DFT results

compound & space group & system & method & remark & result \\
\hline
rhombohedral In6AlP2As5 & #160 & - & HSE & - & ΔEf -0.38 eV/atom \\
tetragonal V3B2 & #127 & Te_{B}, substitution level 1/12 & LDA & doubtful: it includes the strain energy of another functional's geometry & ΔE_sub 6.00 eV \\
tetragonal Mg2CoH5 & #129 & V_{H}^{×} (site 2 of 2), 32-atom host supercell, chemical potentials taken from the elemental phases & r²SCAN & - & formation energy 1.15 eV \\
ScNi2B2C & - & thin film exposing the (100) face, ~8 Å thick, indexed on the ordered crystal's axes, outermost Ni replaced by Pd & GGA-PBEsol & - & workfunction 4.56 eV \\
rhombohedral Sc2SiSe(11-20) surface & #166 & thickness t = 3.8 Å & HSE12s & doubtful: this k-mesh is coarse for a metal & CBM depth below vacuum 3.69 eV \\
rhombohedral Ga7N3SbAs3 & #146 & - & HSE & - & volume per atom 17.6 Å3/atom \\
orthorhombic Pd3S & #63 & Sb_{Pd} (10-fold site), 2.08% Sb doping & LDA & doubtful: the average over energy may be far from the value at the Fermi level itself, and can even change the other way & DOS within ~0.4 eV of EF 0.563 states/eV per atom \\
PtNi6 & R-3m & (11-20) surface, 3.8 Å film & r²SCAN & - & DOS within ~0.2 eV of EF 1.191 states/eV per atom; spin polarisation of the electronic states near the Fermi level -69.12 %; largest local magnetic moment (spin contribution) 0.969 μ_B \\
monoclinic ZrTaIr2Si2 & #11 & Mo_{Ta}, substitution level 1/4 & r²SCAN & - & ΔE_sub 0.76 eV \\
tetragonal PbSn4S5(100) surface & #79 & thickness t = 9.1 Å & HISS & - & calculated direct gap Eg,dir 1.923 eV \\
orthorhombic CdHg2S2Se & #36 & Te_{S}, substitution level 1/12 & MACE-MPA-0 (machine-learned potential) & - & ΔE_sub 0.18 eV \\
cubic TiMo3 & #225 & - & r2SCAN+SOC & - & ΔEf -0.11 eV/atom \\
tetragonal InGa2Al5N8 & #115 & V_{N}^{×} (next to 2 Al, 1 Ga and 1 In), supercell size: 32 atoms & HSE & - & mean outward displacement of first-shell atoms from the defect site -0.039 Å; greatest distance moved by any host atom 0.321 Å \\
Ti5Co4Al & P4/mmm & (110) surface, 4.1 Å film & r²SCAN & doubtful & E_surf 2.10 J m-2 \\
CdSn4Se5 & - & thin film exposing the (001) face, approximately 15 Å thick, {100} in cubic notation & GGA-PBEsol & - & workfunction 4.26 eV \\
InAlTe3 & Cmc21 & - & r2SCAN+D3(BJ) & - & density 5.373 g/cc; mean nearest-neighbor separation 2.673 Å; cell parameter a 4.228 Å; b-axis lattice constant 22.01 Å; unit-cell edge length c 6.971 Å; mean nearest-neighbour distance of Te 2.629 Å \\